Simulation summary

r2SCAN+rVV10 predicts that a disordered solid solution of InxAl1−xP (x = 0.108) (F-43m) has a volume of 20.9 Å³/atom.